Calculated properties

With r2SCAN, we obtain for O$_{3}$Tl$_{2}$Zr [Pnma, #62] an energy above competing phases of 9 meV/atom.